Calculated properties

HISS predicts that V_O near the SiO$_{2}$/Si(110) interface (interface 1, depth 3.5 Å into a-SiO$_{2}$, 2 silicon neighbors) (remark: one site in one model; one charge is only metastable; not converged with the cell's size; the same calculation in HSE06 missed its lab check) has a thermodynamic transition level ε(+2/+1) relative to the Si valence band maximum of -0.47 eV and a thermodynamic transition level ε(+2/0) relative to the Si valence band maximum of -1.02 eV. HISS predicts that near-interface V_O in a HfO$_{2}$/SiO$_{2}$/Si(001) heterostructure (interface 2: first SiO$_{2}$/HfO$_{2}$ interface, depth in amorphous HfO$_{2}$: 3.5 Å, nearest neighbors of site: 3 Hf) (remark: one site in one model; a metastable level in HSE06; the glass itself may hold the carrier; a nearby site is lower; a lower state of another sort isn't counted; the same calculation in HSE06 missed its lab check) has a thermodynamic transition level ε(+1/0) relative to the Si valence band maximum of 1.07 eV.